Relaxed structures from a DFT study of interstitial O near the interface of SiO2 on Si0.5Ge0.5(001) strained to Si

They can include metastable forms and reference structures, such as a clean host or a free molecule. Learned potentials proposed many of the starting structures, and made any amorphous part.

A periodic cell (Ge44H6O70Si89, charge -1, net moment 1 μB), relaxed in HSE06:
209
Lattice="10.8886 0 0 0 10.8886 0 0.5626 0.159 30.5215" pbc="T T T"
O 2.892 8.181 0.17
O 8.397 2.684 0.279
Si 4.498 4.179 0.608
Si 1.702 7.131 0.618
Si 3.972 9.337 0.636
Si 1.353 1.247 0.656
Si 7.327 1.539 0.782
Si 9.463 3.808 0.838
Si 7.556 7.379 0.799
Si 9.196 9.133 0.777
Si 2.856 5.419 1.834
Si 8.338 5.51 2.021
Ge 0.178 8.266 2.022
Ge 5.659 8.251 1.957
Si 2.82 10.888 1.998
Ge 0.15 2.648 2.141
Ge 5.755 2.804 2.061
Si 8.326 10.84 2.148
Ge 4.231 6.785 3.304
Ge 4.232 1.401 3.353
Si 1.579 4.102 3.364
Ge 9.737 6.808 3.449
Si 7.045 4.174 3.488
Si 1.527 9.586 3.464
Si 6.911 9.574 3.498
Ge 9.67 1.301 3.562
Si 2.91 2.786 4.782
Ge 0.21 5.401 4.841
Ge 5.573 5.452 4.835
Si 2.909 8.193 4.752
Si 8.327 8.209 4.806
Ge 5.548 0.027 4.871
Si 8.355 2.787 4.86
Ge 0.172 10.84 4.949
Ge 1.576 1.412 6.236
Ge 6.986 1.412 6.243
Si 4.208 4.103 6.237
Ge 1.592 6.83 6.213
Ge 6.99 6.84 6.229
Si 4.178 9.529 6.227
Si 9.693 4.088 6.26
Si 9.629 9.507 6.277
Si 2.884 5.436 7.645
Si 8.32 5.423 7.619
Ge 0.165 8.183 7.636
Ge 5.593 8.229 7.641
Si 2.859 10.87 7.631
Si 8.301 10.881 7.646
Ge 0.176 2.763 7.675
Ge 5.602 2.79 7.65
Ge 4.198 1.378 9.016
Ge 9.661 6.787 9.031
Si 1.522 9.544 9.043
Ge 9.643 1.367 9.067
Si 1.56 4.103 9.061
Si 6.998 4.111 9.055
Ge 4.213 6.826 9.063
Si 6.962 9.567 9.058
Si 2.896 2.761 10.444
Si 8.308 8.186 10.395
Si 8.306 2.768 10.472
Ge 5.612 5.43 10.467
Ge 11.04 5.403 10.457
Si 2.856 8.225 10.451
Ge 5.562 10.908 10.451
Ge 11.031 10.854 10.472
Ge 1.566 1.371 11.848
Si 9.6 9.498 11.817
Ge 6.918 1.418 11.885
Si 4.224 4.088 11.863
Si 9.66 4.083 11.877
Ge 1.54 6.801 11.854
Ge 7.008 6.831 11.864
Si 4.166 9.591 11.851
Ge 11.064 2.739 13.25
Ge 10.954 8.139 13.219
Ge 5.576 8.258 13.189
Si 8.225 10.813 13.178
Si 2.911 5.425 13.25
Si 8.336 5.426 13.279
Si 2.862 10.9 13.32
Ge 5.548 2.806 13.375
Ge 9.611 1.261 14.504
Si 1.583 4.084 14.636
Ge 4.256 6.869 14.621
Si 1.457 9.468 14.566
Si 7.008 4.162 14.732
Si 6.904 9.545 14.661
Ge 4.155 1.404 14.829
Ge 9.625 6.793 14.755
Si 8.359 2.669 15.946
Si 10.918 10.723 15.876
Si 2.794 8.182 15.975
Ge 11.12 5.395 16.064
Ge 5.798 5.718 16.107
Si 8.22 8.222 16.078
Si 2.979 2.995 16.22
Ge 5.606 10.887 16.167
O 1.033 0.848 16.672
Si 10.059 3.627 17.215
Si 4.206 4.601 17.331
Si 9.403 9.733 17.346
Si 7.306 1.168 17.398
Si 1.81 6.584 17.386
Si 3.98 9.607 17.369
O 2.25 2.667 17.704
Si 0.755 2.019 17.756
Ge 6.913 7.167 17.786
O 3.051 5.64 17.885
O 8.402 10.93 17.88
H 3.064 10.571 18.037
O 5.012 3.965 18.585
H 9.622 4.056 18.553
O 6.796 2.007 18.694
O 1.072 7.19 18.699
O 9.972 8.938 18.658
Si 5.318 8.545 18.913
O 11.132 1.316 19.113
Si 6.305 3.397 19.36
O 7.535 4.46 19.39
Si 10.61 7.664 19.442
O 9.563 6.415 19.48
Si 7.989 6.006 19.667
O 5.949 9.812 19.754
O 4.703 7.524 20.038
Si 10.843 1.262 20.703
O 5.808 3.11 20.845
O 11.024 8.153 20.916
O 9.264 1.171 21.093
O 4.635 0.789 21.205
O 7.695 6.275 21.242
Si 5.606 10.396 21.238
O 0.649 10.783 21.235
O 0.57 2.608 21.306
O 3.198 2.954 21.387
Si 4.498 7.67 21.65
Si 4.653 2.34 21.673
Si 10.909 9.44 21.893
O 6.994 10.843 21.902
O 1.547 4.911 21.989
O 2.989 7.216 21.982
O 4.82 9.216 22.028
Si 1.787 3.296 22.118
Si 8.546 0.213 22.21
O 9.329 9.685 22.15
O 5.507 6.739 22.476
Si 6.972 6.109 22.697
Si 2.289 6.047 22.867
O 5.103 2.522 23.201
O 6.85 4.567 23.166
O 0.799 9.174 23.267
O 1.867 2.733 23.607
O 8.689 0.852 23.669
O 3.455 5.279 23.66
O 7.742 6.95 23.837
O 1.284 6.705 23.931
Si 6.078 3.463 24.087
H 1.109 2.479 24.167
Si 0.664 8.095 24.464
O 10.006 7.851 24.764
O 7.093 2.505 24.855
Si 7.917 1.135 25.076
O 5.202 4.224 25.203
Si 3.858 5.105 25.203
Si 8.591 7.246 25.188
O 10.947 1.948 25.445
O 6.93 10.748 25.361
O 4.178 6.558 25.815
O 1.414 8.622 25.769
O 2.639 4.424 25.983
O 8.786 5.856 25.985
O 7.897 8.369 26.125
O 8.883 1.284 26.314
O 5.377 8.825 26.322
Si 6.822 9.54 26.426
H 2.932 10.5 26.5
Si 10.212 2.158 26.937
Si 4.574 7.588 26.98
Si 2.187 9.339 26.997
O 0.817 2.936 27.303
O 9.321 3.555 27.27
Si 2.175 3.708 27.347
Si 9.119 5.133 27.401
O 3.227 8.23 27.614
O 3.374 2.717 27.788
O 6.974 10.136 27.936
O 5.626 4.126 27.953
O 10.443 5.897 28.014
O 5.505 6.795 28.057
O 1.134 9.809 28.123
O 10.398 1.057 28.199
O 5.531 1.449 28.282
O 7.837 5.465 28.364
Si 4.789 2.858 28.508
O 2.034 4.893 28.46
Si 6.249 5.466 28.619
Si 6.26 0.209 29.011
Si 11.05 10.749 29.014
Si 0.714 5.562 29.095
O 9.96 9.761 29.736
O 5.164 10.222 29.84
O 1.303 6.852 29.889
H 7.837 7.317 29.888
O 7.325 0.855 30.036
O 4.566 3.175 30.091
O 10.904 4.555 30.143
H 2.593 2.306 30.246
O 5.945 5.394 30.229
O 0.992 0.389 30.313

A periodic cell (Ge44H6O70Si89, charge -1, net moment 1 μB), relaxed in HSE06:
209
Lattice="10.8886 0 0 0 10.8886 0 0.5626 0.159 30.5215" pbc="T T T"
O 2.888 8.17 0.169
O 8.199 2.829 0.43
Si 1.306 1.195 0.599
Si 4.435 4.17 0.583
Si 1.712 7.087 0.568
Si 3.947 9.338 0.642
Si 9.146 9.123 0.741
Si 7.239 1.573 0.839
Si 7.511 7.365 0.808
Si 9.357 3.884 0.894
Si 2.839 5.421 1.845
Ge 0.137 8.226 1.952
Ge 5.629 8.257 1.962
Si 2.779 10.89 1.989
Ge 0.109 2.649 2.055
Ge 5.651 2.804 2.088
Si 8.268 5.543 2.113
Si 8.3 10.845 2.122
Si 1.535 4.084 3.333
Ge 4.207 6.789 3.312
Ge 4.163 1.393 3.378
Si 1.478 9.559 3.42
Ge 9.648 1.318 3.524
Si 6.961 4.173 3.512
Ge 9.713 6.836 3.468
Si 6.893 9.585 3.49
Si 2.87 8.197 4.738
Si 2.852 2.788 4.788
Si 8.318 2.786 4.842
Ge 0.183 5.396 4.825
Si 8.304 8.232 4.817
Ge 5.52 0.029 4.865
Ge 5.524 5.462 4.863
Ge 0.139 10.838 4.911
Ge 1.534 1.4 6.229
Ge 6.961 1.413 6.237
Si 4.16 4.104 6.244
Si 9.661 4.088 6.245
Ge 1.567 6.824 6.203
Ge 6.968 6.848 6.229
Si 4.149 9.528 6.216
Si 9.606 9.528 6.278
Ge 5.578 2.797 7.642
Si 8.301 5.428 7.612
Ge 0.146 8.19 7.624
Ge 5.569 8.237 7.637
Si 2.837 10.874 7.624
Si 8.279 10.893 7.649
Ge 0.144 2.764 7.665
Si 2.853 5.443 7.652
Ge 4.181 1.381 9.009
Si 6.98 4.117 9.048
Ge 9.645 6.793 9.023
Si 1.507 9.546 9.036
Ge 9.621 1.375 9.07
Si 1.533 4.102 9.057
Ge 4.195 6.831 9.061
Si 6.943 9.572 9.055
Si 2.882 2.768 10.438
Si 2.845 8.234 10.448
Si 8.296 8.194 10.39
Ge 5.549 10.918 10.449
Si 8.292 2.781 10.471
Ge 5.601 5.439 10.463
Ge 11.024 5.411 10.453
Ge 11.019 10.86 10.467
Ge 1.558 1.375 11.844
Ge 1.532 6.808 11.848
Si 9.593 9.503 11.814
Si 4.159 9.598 11.849
Ge 6.911 1.425 11.883
Si 4.216 4.094 11.857
Si 9.65 4.092 11.876
Ge 7.002 6.837 11.862
Ge 11.061 2.749 13.245
Si 2.909 5.437 13.244
Ge 10.954 8.148 13.218
Ge 5.578 8.271 13.187
Si 8.226 10.825 13.177
Si 8.334 5.437 13.28
Si 2.859 10.909 13.318
Ge 5.549 2.817 13.37
Ge 9.617 1.268 14.507
Si 1.584 4.096 14.629
Ge 4.262 6.878 14.614
Si 1.459 9.476 14.567
Si 7.014 4.168 14.731
Si 6.909 9.558 14.662
Ge 4.162 1.412 14.821
Ge 9.63 6.8 14.756
Si 10.928 10.734 15.883
Si 8.37 2.679 15.951
Si 2.808 8.195 15.97
Ge 11.127 5.401 16.067
Ge 5.811 5.732 16.101
Si 8.235 8.24 16.077
Si 2.997 3.013 16.199
Ge 5.617 10.905 16.169
O 1.047 0.852 16.684
Si 10.074 3.627 17.224
Si 4.221 4.614 17.322
Si 7.319 1.183 17.408
Si 1.826 6.595 17.376
Si 3.992 9.621 17.368
Si 9.416 9.747 17.355
O 2.28 2.686 17.687
Si 0.791 2.032 17.761
Ge 6.93 7.18 17.775
O 3.063 5.647 17.88
O 8.415 10.946 17.889
H 3.076 10.577 18.045
O 5.022 3.972 18.579
H 9.636 4.05 18.564
O 6.814 2.025 18.708
O 1.098 7.212 18.689
O 9.99 8.957 18.673
Si 5.339 8.555 18.901
O 11.233 1.35 19.149
Si 6.32 3.422 19.358
O 7.547 4.487 19.385
Si 10.635 7.673 19.436
O 9.592 6.422 19.453
Si 8.015 6.031 19.654
O 5.995 9.804 19.753
O 4.715 7.533 20.022
Si 10.931 1.229 20.728
O 5.832 3.161 20.852
O 11.056 8.129 20.921
O 9.341 1.122 21.064
O 4.747 0.795 21.233
O 7.75 6.317 21.232
Si 5.678 10.374 21.245
O 0.73 10.739 21.235
O 0.653 2.539 21.417
O 3.279 2.898 21.557
Si 4.529 7.666 21.634
Si 4.77 2.331 21.736
Si 10.991 9.406 21.914
O 7.081 10.775 21.913
O 3.03 7.18 21.978
O 4.854 9.21 22.023
O 1.59 4.862 22.062
Si 8.627 0.193 22.206
Si 1.85 3.256 22.226
O 9.423 9.674 22.216
O 5.547 6.737 22.449
Si 7.032 6.173 22.692
Si 2.371 6.013 22.892
O 5.343 2.476 23.23
O 6.954 4.639 23.197
O 0.909 9.126 23.271
O 8.784 0.913 23.623
O 3.556 5.229 23.645
O 1.921 2.711 23.736
O 7.763 7.083 23.809
O 1.407 6.674 23.989
Si 6.245 3.493 24.115
H 1.227 2.742 24.399
Si 0.758 8.064 24.485
O 10.095 7.8 24.725
O 7.336 2.64 24.91
Si 8.161 1.265 25.08
O 5.285 4.171 25.21
Si 3.988 5.116 25.189
Si 8.628 7.35 25.16
O 7.14 10.946 25.493
O 4.416 6.588 25.68
O 1.472 8.603 25.805
O 2.749 4.541 26.027
O 8.67 5.982 25.996
O 9.348 1.444 26.113
O 8.056 8.548 26.085
O 5.53 8.892 26.281
Si 6.948 9.661 26.454
O 0.885 2.695 26.574
H 2.863 10.471 26.739
Si 4.765 7.594 26.885
Si 2.091 3.584 27.149
O 9.532 3.733 27.065
Si 2.25 9.189 27.102
Si 10.304 2.189 27.239
Si 9.12 5.225 27.359
O 3.394 8.115 27.538
O 3.291 2.657 27.718
O 10.922 0.586 27.766
O 5.527 4.123 27.928
O 10.374 6.08 28.005
O 5.662 6.79 27.974
O 7.013 10.2 27.987
O 5.46 1.453 28.287
O 1.63 4.543 28.362
O 7.84 5.326 28.372
O 1.278 9.332 28.38
Si 4.686 2.853 28.48
Si 6.255 5.414 28.595
O 10.127 2.264 28.873
Si 6.22 0.243 29.039
Si 11.193 10.489 28.981
Si 0.596 5.55 29.058
O 9.929 9.716 29.689
O 1.492 6.704 29.765
O 5.142 10.217 29.841
H 7.798 7.246 29.906
O 7.253 0.927 30.063
H 2.515 2.225 30.144
O 4.441 3.199 30.055
O 10.658 4.788 30.201
O 5.9 5.366 30.195
O 1.019 0.237 30.304

A periodic cell (Ge44H6O70Si89, charge -2), relaxed in HSE06:
209
Lattice="10.8886 0 0 0 10.8886 0 0.5626 0.159 30.5215" pbc="T T T"
O 2.878 8.125 0.209
O 8.446 2.763 0.344
Si 3.915 9.392 0.536
Si 7.348 1.576 0.624
Si 4.471 4.17 0.571
Si 1.706 7.082 0.611
Si 1.394 1.241 0.729
Si 9.188 9.112 0.736
Si 7.53 7.369 0.783
Si 9.498 3.864 0.929
Si 2.839 5.383 1.845
Ge 5.609 8.275 1.884
Ge 5.748 2.767 1.982
Ge 0.155 8.231 1.996
Si 8.265 10.834 2.045
Si 8.312 5.535 2.062
Si 2.801 10.823 2.05
Ge 0.159 2.64 2.186
Ge 4.218 1.39 3.326
Ge 4.23 6.785 3.273
Si 1.579 4.091 3.398
Si 6.886 9.556 3.442
Ge 9.608 1.271 3.514
Si 7.004 4.141 3.459
Ge 9.719 6.822 3.47
Si 1.476 9.557 3.48
Si 2.884 8.166 4.739
Si 2.915 2.768 4.788
Si 8.321 2.765 4.838
Ge 0.192 5.397 4.848
Ge 5.536 5.426 4.812
Si 8.3 8.226 4.799
Ge 5.538 10.902 4.837
Ge 0.1 10.814 4.933
Ge 1.541 1.385 6.203
Ge 6.961 1.392 6.233
Si 4.191 4.091 6.246
Si 9.665 4.069 6.242
Ge 1.577 6.818 6.22
Ge 6.964 6.822 6.199
Si 4.158 9.517 6.199
Si 9.587 9.5 6.297
Ge 5.585 2.773 7.649
Si 8.294 5.41 7.601
Ge 0.143 8.173 7.635
Ge 5.57 8.214 7.619
Si 2.831 10.852 7.608
Ge 0.156 2.746 7.655
Si 2.862 5.421 7.653
Si 8.268 10.875 7.658
Ge 4.167 1.361 9.003
Si 6.979 4.101 9.05
Ge 9.635 6.771 9.022
Si 1.503 9.534 9.038
Ge 9.623 1.36 9.064
Si 1.533 4.084 9.056
Ge 4.194 6.819 9.059
Si 6.929 9.549 9.055
Si 2.872 2.745 10.44
Si 2.836 8.216 10.449
Si 8.284 8.172 10.39
Ge 5.529 10.893 10.446
Si 8.289 2.763 10.47
Ge 5.592 5.42 10.464
Ge 11.013 5.388 10.451
Ge 11.011 10.845 10.47
Ge 1.519 6.788 11.846
Si 9.578 9.485 11.811
Ge 1.543 1.361 11.851
Ge 6.894 1.406 11.873
Si 4.202 4.075 11.859
Si 9.639 4.075 11.881
Ge 6.988 6.819 11.865
Si 4.141 9.58 11.856
Si 2.889 5.413 13.248
Ge 10.936 8.126 13.215
Ge 5.556 8.248 13.191
Si 8.202 10.804 13.171
Ge 11.044 2.732 13.256
Si 8.316 5.418 13.285
Si 2.839 10.891 13.325
Ge 5.531 2.794 13.372
Ge 9.586 1.251 14.504
Si 1.562 4.081 14.644
Ge 4.237 6.854 14.621
Si 1.433 9.456 14.567
Si 6.988 4.151 14.736
Si 6.883 9.541 14.662
Ge 4.138 1.396 14.83
Ge 9.609 6.785 14.758
Si 10.899 10.719 15.876
Si 8.338 2.656 15.953
Si 2.775 8.169 15.972
Ge 11.098 5.387 16.082
Ge 5.783 5.71 16.114
Si 8.209 8.224 16.074
Si 2.968 2.993 16.219
Ge 5.585 10.878 16.177
O 1.023 0.849 16.657
Si 10.041 3.607 17.226
Si 4.19 4.597 17.344
Si 9.386 9.736 17.35
Si 7.281 1.165 17.415
Si 1.793 6.583 17.395
Si 3.961 9.586 17.373
O 2.243 2.661 17.703
Si 0.752 2.005 17.759
Ge 6.908 7.165 17.78
O 3.031 5.634 17.893
O 8.38 10.928 17.887
H 3.043 10.545 18.044
O 4.983 3.961 18.607
H 9.592 4.022 18.564
O 6.769 2.008 18.708
O 1.075 7.21 18.71
O 9.957 8.936 18.656
Si 5.31 8.533 18.918
O 11.161 1.289 19.116
Si 6.273 3.391 19.389
O 7.501 4.46 19.41
O 9.57 6.395 19.43
Si 10.596 7.664 19.442
Si 7.994 6.002 19.652
O 5.908 9.815 19.751
O 4.735 7.487 20.041
Si 10.868 1.222 20.709
O 5.773 3.103 20.87
O 10.967 8.143 20.928
O 9.293 1.128 21.067
O 7.754 6.308 21.226
O 0.683 10.745 21.237
O 4.678 0.758 21.312
O 0.625 2.562 21.312
Si 5.642 10.358 21.271
O 3.236 2.879 21.633
Si 4.548 7.615 21.658
Si 4.724 2.301 21.804
Si 10.92 9.425 21.926
O 7.054 10.767 21.873
O 3.041 7.145 21.983
O 4.864 9.159 22.045
O 1.567 4.861 22.078
Si 1.774 3.244 22.218
Si 8.57 0.252 22.274
O 9.378 9.723 22.277
O 5.567 6.678 22.468
Si 7.048 6.081 22.684
Si 2.369 5.995 22.914
O 7 4.525 23.099
O 5.3 2.474 23.29
O 0.871 9.108 23.253
O 8.651 1.034 23.625
O 1.699 2.688 23.724
O 3.555 5.216 23.658
O 7.792 6.91 23.849
O 1.427 6.682 24.014
Si 6.293 3.459 24.127
H 0.879 2.509 24.193
Si 0.731 8.061 24.479
O 10.081 7.738 24.73
O 7.319 2.609 24.971
O 5.406 4.32 25.166
Si 4.022 5.127 25.198
Si 8.665 7.162 25.194
Si 8.229 1.265 25.29
O 7.411 10.672 25.322
O 9.847 1.618 25.604
O 4.255 6.612 25.769
O 1.399 8.671 25.79
O 2.839 4.388 25.976
O 8.857 5.754 25.976
O 5.536 8.862 26.14
O 8.01 8.241 26.192
Si 7.01 9.515 26.368
H 2.9 10.616 26.364
O 0.909 2.725 26.734
Si 4.682 7.704 26.88
Si 2.245 9.44 26.942
Si 10.257 2.216 27.049
O 8.034 1.473 27.07
Si 2.157 3.6 27.191
O 9.537 3.625 27.488
Si 9.095 5.168 27.469
O 3.345 8.374 27.493
O 3.271 2.631 27.839
O 5.351 4.291 27.897
O 7.024 10.147 27.86
O 5.557 6.926 28.012
O 5.633 1.633 28.055
O 1.226 9.9 28.11
Si 7.052 0.855 28.188
O 10.462 1.109 28.241
O 10.301 6.043 28.153
O 1.739 4.729 28.271
O 7.723 5.375 28.307
Si 4.736 2.883 28.449
Si 6.14 5.529 28.578
Si 11.125 10.767 29.043
Si 0.649 5.567 29.089
O 7.578 1.124 29.699
O 10.028 9.751 29.699
O 1.428 6.793 29.797
H 7.857 7.232 29.878
O 4.984 10.411 29.89
O 4.579 3.162 30.045
O 10.922 4.617 30.226
O 5.862 5.436 30.191
O 1.007 0.431 30.348
H 2.645 2.322 30.351
